{"formula": "Pr6MoO12", "sg": "R-3, rhombohedral", "xc": "r2SCAN shifted to the HSE06 gap", "refractive index in the long-wavelength limit": 2.11, "optical dielectric constant": 4.47, "optical constant n at 589 nm": 2.19, "Δn(λ → ∞)": 0.045, "optical birefringence at 589 nm": 0.048, "Vd": 19}
{"formula": "Ti5AuIn4", "sg": "P4/mmm", "xc": "r2SCAN meta-GGA", "modulus of rigidity (G) [GPa]": 63.1, "modulus of elasticity in tension [GPa]": 158, "Poisson ratio (ν)": 0.25, "ρ_calc [g/cm^3]": 7.99, "bulk modulus under hydrostatic loading [GPa]": 106, "universal anisotropic index": 0.35}
{"formula": "wurtzite-derived Zn3WN4", "xc": "r2SCAN meta-GGA", "⟨q_Bader⟩(Zn) [e]": 1.16, "⟨q_Bader⟩(W) [e]": 2.49, "⟨q_Bader⟩(N) [e]": -1.49}
{"formula": "La4AuGe3", "sg": "Pmm2, orthorhombic", "xc": "r2SCAN meta-GGA", "calculated Eg (with SOC) [eV]": 0.00}
{"formula": "Ca4As2Se", "sg": "Fd-3m, cubic", "xc": "r2SCAN+rVV10", "n(As 4s) per atom summed over filled states": 1.8, "arsenic 4s band centre (filled states only, valence band top at zero) [eV]": -8.90, "n(As 4p) per atom summed over filled states": 5.0, "arsenic 4p band centre (filled states only, valence band top at zero) [eV]": -0.75, "n(Se 4p) per atom summed over filled states": 5.4, "selenium 4p band centre (filled states only, valence band top at zero) [eV]": -1.96}
{"formula": "C9H8N4", "sg": "P42/n, tetragonal", "xc": "r2SCAN+rVV10", "bulk modulus K [GPa]": 11}
{"formula": "K3La2AcS6", "sg": "C2/m, monoclinic", "xc": "r2SCAN+rVV10 shifted to the HSE06 gap", "direct absorption onset at α = 1 μm⁻¹ [eV]": 3.79, "calculated absorption threshold measured from the band-gap energy [eV]": 0.21, "direct absorption onset at α = 10 μm⁻¹ [eV]": 3.91, "α_direct at λ = 589 nm [per μm]": 0.00, "maximum theoretical PV efficiency for a 0.5-micrometer-thick absorber (direct absorption only) [%]": 0.3}
{"formula": "Hg2TeBr3", "sg": "P21/c", "xc": "r2SCAN+rVV10", "hole effective mass at 15° from the c axis [mₑ]": 1.1, "mh* (15° from a*) [mₑ]": 2.6, "b-axis hole effective mass [mₑ]": 5.1}
{"formula": "YMn6Al6", "sg": "Imm2, orthorhombic", "xc": "r2SCAN meta-GGA", "elastic modulus c11 [GPa]": 241, "elastic modulus c12 [GPa]": 20.4, "elastic modulus c13 [GPa]": 29.2, "elastic modulus c22 [GPa]": 210, "elastic modulus c23 [GPa]": 38.8, "elastic modulus c33 [GPa]": 168}
{"formula": "Y5Ru2Te2", "sg": "Cmce, orthorhombic", "xc": "r2SCAN+rVV10", "first-neighbor distance r(Ru–Ru) [Å]": 2.59, "shortest Y–Ru distance [Å]": 2.90, "shortest Y–Te distance [Å]": 3.20}
{"formula": "CoPa2MoO8", "sg": "I-4, tetragonal", "xc": "r2SCAN+U", "magnetic moment per atom [μB per atom]": 0.1}
{"formula": "Cs2Li2PaS4", "sg": "C2/m, monoclinic", "xc": "r2SCAN+rVV10", "electron effective mass [mₑ]": 4.30}